DFT results

formula; system; method; shortest bond from adsorbate N to surface W [Å]
SiMe3(NMe2) adsorbed on bare W(110); coverage 0.88 per nm², intact; rev-vdW-DF2; 2.44